According to WC, Ag2CuNiIn4 in P-6m2 (2 + 2 superlattice) has a mean atomic volume of 18.3 A^3/atom.

At the DFT (r2SCAN) level, A15 V3Ir in Pm-3n, cubic shows a formation energy from the elements of -0.57 eV per atom.

According to DFT (r2SCAN), Al1 Sn1 Ti6 in P-6m2, hexagonal (1 + 1 superlattice) has a formation energy from the elements of -0.31 eV per atom.

At the vdW-DF2 level, FrCsPtH2 in P4/mmm (2 + 2 superlattice) shows a formation energy from the elements of -0.43 eV per atom.

At the MACE-MPA-0 (machine-learned potential) level, Co1 Pt1 Ru1 V1 in Pmmm, orthorhombic shows a formation energy from the elements of -0.29 eV per atom.

At the DFT (PBEsol) level, Ag2 Pb1 Se3 in Cmc21, orthorhombic shows a mean atomic volume of 27.9 A^3/atom.

According to DFT (r2SCAN), Zn2VSe2S2 in P-4 (2 + 2 superlattice) has a DOS near E_F (about ±0.4 eV) of 0.257 states/eV per atom, a spin polarisation near the Fermi level of 99.50 % and a largest local spin magnetic moment μ_spin of 1.228 Bohr magnetons.

At the PET-MAD-S 1.6 (machine-learned potential) level, Ga1 Ge1 Hf4 in P4/mbm, tetragonal (2 + 2 superlattice) shows a mean atomic volume of 19.3 A^3/atom.